Simulation summary

## a single N adatom on Ta(110)
r2SCAN+rVV10 results
nearest-neighbour distance to Ta at the preferred adsorption site: 2.02 angstrom
height h at the preferred adsorption site, above the top atom of the clean surface: 0.27 angstrom
Bader charge at the preferred adsorption site: -1.73 e
unsigned Hirshfeld spin moment of the adatom in its ground-state adsorption site: 0.00 μB